Calculated properties

Q: What does HISS+SOC give for ZnSiPSb in No. 9 (+1.5% biaxial strain parallel to (001))?
A: The calculated band-gap energy is 1.47 eV.

Task: estimate the optPBE-vdW result for rock salt SnSe (-3% [111] uniaxial strain).
Answer: strain energy E_s 3.728 meV atom⁻¹ and axial stress under uniaxial loading (tensile positive) -1.362 GPa

Task: estimate the DFT-HSE06 result for Ba3SrO4 in No. 221 (under +3% shear between [110] and [001]).
Answer: calculated smallest direct gap 3.443 eV

Task: estimate the DFT (LDA) result for MgLu3O in No. 221.
Answer: enthalpy of formation -1.29 eV per atom

Task: estimate the DFT-PBEsol result for NaMnCl3 in No. 148 (-1.5% biaxial strain parallel to (11-20)).
Answer: net magnetization 1.00 μB per atom

Q: What does BEEF-vdW give for Ag2SbAlS4 in No. 82?
A: The electron effective mass m* is 0.87 m_0.

Task: estimate the DFT-PBEsol result for BaCaMgTe3 in No. 63.
Answer: enthalpy of formation -1.41 eV per atom

Q: What does DFT (LDA) give for Rb2Au2SeS3 in Amm2?
A: The alloy formation enthalpy from the P4/mbm parent compounds RbAuS2 and RbAuSe2 is 2.930 meV atom⁻¹.